Q: What does DFT (r2SCAN) give for MnSrBa₂S₄O₂ [I4/mmm] (remark: doubtful: it includes the strain energy of another functional's geometry)?
A: The ΔE_mix vs. Fm-3m Ba₂SrMnO₆ and Fm-3m Ba₂SrMnS₆ is 36.46 meV per atom.